{"formula": "Ga2S3", "sg": "R-3c", "xc": "DFT (PBE)", "lowest optical phonon at the zone centre (negative if imaginary) [cm⁻¹]": 67.35}
{"formula": "layered perovskite distrontium ruthenate", "sg": "I4/mmm, tetragonal", "xc": "DFT (PBE)", "remark": "doubtful: it includes the strain energy of another functional's geometry", "energy of formation [eV/atom]": -2.07}
{"formula": "WVN2", "sg": "P4/mmm, tetragonal", "xc": "SevenNet-l3i5 (machine-learned potential)", "remark": "without LO-TO splitting", "top optical phonon [cm-1]": 477}
{"formula": "Ge2Sn3O10", "sg": "Cmmm, orthorhombic", "xc": "DFT (PBEsol)", "mean electron mass [m_e]": 0.15}
{"formula": "HfZrS4", "sg": "P-4m2, tetragonal", "xc": "MACE-MPA-0 (machine-learned potential)", "remark": "without LO-TO splitting", "top optical phonon [cm-1]": 330}
{"formula": "Hf2SnGeO8", "sg": "Immm, orthorhombic", "case": "-2.4% uniaxial strain along [100]", "xc": "DFT (PBEsol)", "energy relative to the unstrained cell [meV/atom]": 8.096, "uniaxial stress, positive in tension [GPa]": -9.251}
{"formula": "zirconium molybdate", "sg": "C2/c, monoclinic", "case": "-1.5% biaxial strain in the (010) plane", "xc": "DFT (PBE)", "longest distance from O to its first shell of neighbours [Å]": 2.414, "strain normal to the (010) plane [%]": 2.329}
{"formula": "NaAg3Cl4", "sg": "P-43m, cubic", "xc": "r2SCAN+D3(BJ)", "calculated band gap [eV]": 2.21}